DFT results

1. bare, unpassivated (10$\bar{1}$0) AlN, Cl atom (bonded to Si, and to Al of the surface) of intact adsorbed SiHCl3, θ = 1.08 nm⁻²: PBEsol ΔSCF on r²SCAN+rVV10 geometries (remark: not checked against measurements; partly dissociated, with a bond stretched by over 18%; at best metastable, as a reacted form is lower) core-level Cl 2p3/2 binding-energy shift (relative to Cl bonded to Si in gaseous SiHCl3) -2.32 eV
2. bare (010) face of beta-Ga$_2$O$_3$, Cl atom (bonded to 2 Ga of the surface; one of 2 alike) of reacted Si2Cl6 (split into Cl4Si2 (on O) and 2 × Cl (on Ga)), θ = 0.73 nm⁻²: PBEsol ΔSCF on r²SCAN+rVV10 geometries (remark: not checked against measurements; the surface is metastable, as it has a lower form; other products may be lower) core-level Cl 2p3/2 binding-energy shift (relative to Cl bonded to Si in gaseous Si2Cl6) -1.16 eV